Calculated properties

a single Pd adatom on Si(111), with one CH3 on each top Si atom (unreacted on the surface) was studied in HSE06+D3(BJ)//r2SCAN+rVV10 (remark: the same calculation in r2SCAN+rVV10 missed its lab check; may include a change of the surface itself; an atom lies within the surface; a lower structure may have been missed), where its −E_ads, relative to the free atom (positive for stable adsorption) equals 3.15 eV.